Computed values

r2SCAN+rVV10//rev-vdW-DF2 gives the reaction WCp2* → W(Cp)* + (Cp)* on W(110) (remark: the same calculation in rev-vdW-DF2 missed its lab check) an activation barrier relative to the adsorbed reactant of 1.01 eV.
LAK on r2SCAN geometries gives an O atom (bonded to 2 Ga and 2 Zn; 3.48 Å from the defect) at an O vacancy holding one H (charge +1; as H on metal; the missing O was bonded to 2 In, 1 Ga and 1 Zn; nearest metals Ga at 2.0 Å, In at 2.3 Å, Zn at 2.3 Å, In at 2.4 Å and Zn at 3.3 Å) in InGaZnO4 (amorphous) (remark: such values missed their lab check; a learned potential made the glass) a nuclear quadrupole coupling constant C_Q of ¹⁷O of 4.15 MHz.
PBE0-D3(BJ)//ωB97X-D3(BJ) gives the gas-phase dissociative electron attachment e⁻ + BCl2(acac) → BCl2⁻ + acac (acac: acetylacetonato) (remark: not checked against measurements) a thermochemical reaction threshold ΔE(0 K) of 4.48 eV.
GGA-PBEsol gives w-GaN:La with La at 8.33% of cation sites ((0001) film, in-plane biaxial strain +3%, a single quasi-random Ga44La4N48 configuration) (remark: not checked against measurements) an ε⊥^S (static, E ⊥ c) of 12.96 and a κ33 (static, fixed strain) of 13.74.
scalar-relativistic r2SCAN predicts that an isolated pair of neutral Cl and Cd atoms (lowest electronic state found, relative to the separate atoms) (remark: not checked against measurements) has an energy relative to the separated atoms at R = 1.3 Å of 33.70 eV, an energy relative to the separated atoms at R = 1.4 Å of 21.70 eV, an energy relative to the separated atoms at R = 1.5 Å of 13.47 eV, an energy relative to the separated atoms at R = 1.6 Å of 7.856 eV, an energy relative to the separated atoms at R = 1.8 Å of 1.545 eV and an energy relative to the separated atoms at R = 2 Å of -1.116 eV.
HSE06 hybrid DFT predicts that As on Cu's site in Cu2O (space group Pn-3m) has a highest stable charge state of 1 e.
PBEsol on HSE06 geometries predicts that a native O interstitial (O_i) in tetragonal rutile SnO2 (+1 charge state, S = 1/2, symmetry close to C1) has a total net spin on oxygen atoms of 1.00 electrons and a total net spin on tin atoms of 0.00 electrons.
HSE06 hybrid DFT predicts that an As dangling bond (backed by one Al, one Ga and one In) with added OH near the interface of Al2O3 on As-terminated In0.5Ga0.5As(001) (in In0.5Ga0.5As, 0.8 Å from the lower As-terminated In0.5Ga0.5As(001)/Al2O3 interface (no. 2)) (remark: one site in one model; the defect moves or rebonds away from this site; the site was built around H, so may be tight; a lower structure may be missing; the passivant doesn't stay bonded at the defect; not checked against measurements) has a binding energy (positive if bound) relative to a free OH radical (Fermi level at mid-gap of In0.5Ga0.5As) of 3.07 eV.